Calculated properties

Calculations on ordered InAs₀.₂Sb₀.₈ (space group R3m) (under biaxial strain of +4.5% in the (0001) plane) with DFT-r2SCAN yield a calculated band gap of 0.0 eV. With DFT-r2SCAN, we obtain for AgAlTiS₄ (space group C2) a calculated band gap of 1.3 eV.